First-principles data

unsupported (010) nanosheet comprising 6 cationic layers of orthorhombic Pca21-Hf0.5Zr0.5O2, bare slab strained biaxially to +1.5%, with c as the polar axis and Hf planes alternating with Zr planes by r²SCAN+rVV10 (remark: the same calculation in HSE06 missed its lab check; it may have no barrier to the lower form; only metastable; the k-mesh can miss a band edge) => ionisation energy (from the bulk band edge, mean of both faces) 7.83 eV